First-principles data

crystal; space group; system; theory; remark; result
orthorhombic CoCuNb; Imma; -; DFT-r2SCAN; doubtful: the cells may be in different spin or electronic states, so their differences needn't come from the stated change; "mass density 8.941 g/cm³; mean distance to the closest neighbouring atom 2.528 Å; unit-cell edge length a 4.768 Å; lattice parameter b 4.798 Å; c lattice constant 6.995 Å; mean bond length between the Nb site and its 16 nearest neighbours 2.868 Å"
monoclinic CoHfIr₂Si₄; Pm; -3% (001) biaxial strain; DFT-PBEsol; -; "longest Co bond length in the first coordination shell 2.362 Å; perpendicular strain ε⊥ along the (001) normal 3.348 %"
trigonal Cd₄SSeTe₂; P3m1; 30% unlike-species pairs, P3m1 ordering; SevenNet-l3i5 (machine-learned potential); -; "stiffness matrix element C44 11.25 GPa; largest normal-mode wavenumber at the simulation cell's Brillouin-zone center 254.3 cm⁻¹; total energy with respect to the P3m1 configuration with 20% unlike-atom pairs 0.822 meV atom⁻¹; ν (Hill average) 0.355; polycrystalline longitudinal sound velocity 3.224 km/s; polycrystalline shear wave velocity 1.528 km/s"
orthorhombic Cd₂S₃Sn₂Te; Pmmm; under 1 GPa; DFT-PBE; -; "longest Te bond length in the first coordination shell 2.998 Å; change in cell volume -1.743 %"